a hydrogen-like model (on r2SCAN's band mass) gives a substitutional Al impurity at the Be site in BeO4Rb2Si (P63mc, #186) (remark: a hydrogen-like estimate) an E_C − E_D (HSE06) of 0.14 eV and a HSE06 depth of the defect's deepest level from the nearer band edge of 0.14 eV.

DFT (r2SCAN) predicts that the (001) B12Ni11Pt2 surface (C2/m, #12) (slab: large) has an E_ad of H using r²SCAN of -0.40 eV, an E_ad of S using r²SCAN of -1.25 eV and an E_ads(H) − E_ads(S) (r2SCAN) of 0.85 eV.

DFT (r2SCAN) gives CrMn7Si2B3 (Pmmn) a cell volume per atom of 10.6 A^3/atom.

hybrid DFT (HSE06) gives Ge2S3 (P-31m) a magnetization M of 0.00 μB/atom.